Calculated properties

With DFT-r2SCAN, we obtain for a crystalline WAlC$_{2}$/Al$_{2}$O$_{3}$ gate stack (remark: a learned potential made the glass; this method failed its lab check) an EWF of 4.142 eV. With DFT-r2SCAN, we obtain for a largely disordered Ba/ZrO$_{2}$ gate stack, with 7 O/nm² at the interface (remark: a learned potential made the glass; this method failed its lab check) an EWF of 3.548 eV.